Simulation summary

Task: estimate the DFT-LDA result for H2Ca2O3 (space group #164).
Answer: mean electron mass 0.50 m_e

Q: What does r²SCAN give for ordered Sn1.5Si1.5Pb (space group #156) (at 3 GPa)?
A: The calculated band gap is 0.00 eV.

Q: What does PET-OMat-S (machine-learned potential) give for ZnSn2HgSe4 (space group P2/m)?
A: The lowest optical phonon at the zone centre (negative if imaginary) is -63.37 cm⁻¹.

Q: What does PET-OMAD-S+D3(BJ) (machine-learned potential) give for CdI2-type nickel(IV) oxide (+1.5% uniaxial strain along [0001])?
A: The volume is 9.9 Å³/atom.

Task: estimate the PET-OMAD-S (machine-learned potential) result for MgWSe4 (space group #13).
Answer: bulk modulus 55 GPa

Q: What does PET-OMAD-S (machine-learned potential) give for InAl2N2As (space group #156) (remark: without LO-TO splitting)?
A: The top optical phonon is 748 cm-1.

Task: estimate the rev-vdW-DF2 result for CrMo2O8 (space group #164) (on the lattice of WMo2O8).
Answer: reflectance at 589 nm 19.15 %, refractive index at 589 nm 2.485, extinction coefficient at 589 nm 0.386, refractive index at 193 nm 1.556 and extinction coefficient at 193 nm 1.100

Task: estimate the HSE result for Sc4RuCo (space group #97).
Answer: calculated band gap 0.00 eV

Task: estimate the r²SCAN result for AgCu7 (space group #166).
Answer: density of states within about 0.2 eV of the Fermi level 0.280 states/eV per atom

Task: estimate the r2SCAN+rVV10 result for Zr3PtS6Se2 (space group #12).
Answer: hole mass (harmonic mean over directions) 0.423 m_e

Task: estimate the r²SCAN result for YSeH (space group #187).
Answer: energy of formation -1.67 eV/atom

Q: What does HSE give for TiRu4Ge3 (space group I4/mmm)?
A: The energy of formation is -0.67 eV/atom.

Q: What does SevenNet-l3i5 (machine-learned potential) give for Na2BaSrB2O6 (space group C2/m) (C2/m order with 60% unlike pairs)?
A: The shear modulus (Hill average) is 26.73 GPa, the Young's modulus (Hill average) is 70.70 GPa, the highest zone-centre vibration of the computed cell is 1243 cm⁻¹, the energy relative to the Cm order is -2.896 meV/atom, the Poisson's ratio (Hill average) is 0.322 and the longitudinal speed of sound in a polycrystal is 5.043 km/s.

Task: estimate the HSE result for Pt7Cu (space group #225) (at 10 GPa).
Answer: calculated band gap 0.00 eV

Task: estimate the RS-DDH result for BeCaO2 (space group #122).
Answer: calculated smallest direct gap 7.606 eV

Q: What does r²SCAN give for ordered Cd0.5Mg0.5Se0.5Te0.5 (space group #31)?
A: The volume is 30.6 Å³/atom.